{"compound": "wurtzite AlN", "system": "C-Ge pair (C(N)–Ge(Al)), charge +1, spin 1/2, about Cs symmetry, nucleus: N with 4 Al at 1.86 to 1.91 Å, 3.15 Å from the atom with the most spin, mean of 2 alike", "method": "r²SCAN on HSE06 geometries", "remark": "in a test radical the isotropic part was over 25% off the all-electron value", "isotropic part of the nitrogen-14 hyperfine tensor [MHz]": 2.62, "axial part b of the ¹⁴N hyperfine interaction (A∥ = a_iso + 2b) [MHz]": 1.70}